First-principles data

At the transition-state theory on optB88-vdW//r²SCAN+rVV10 (no better than guessing on published processes) level, the initial uptake of Hf(NO3)4 with no inhibitor on clean C54 TiSi2(001) versus amorphous SiO2 with 4.1 OH groups per nm² (under 10 Pa of precursor) (remark: r2SCAN+rVV10 missed its lab check on sticking probabilities; first steps on ideal surfaces, not a film's selectivity; one patch of a glass that a learned potential made; the slab has a lower form; this approach missed its lab check on selectivity; uptake on TiSi2(001) may be too high) shows an orders of magnitude in uptake-rate ratio, TiSi2(001) over SiO2, at 250 °C of 2.4 and an orders of magnitude in uptake-rate ratio, TiSi2(001) over SiO2, at 350 °C of 3.0.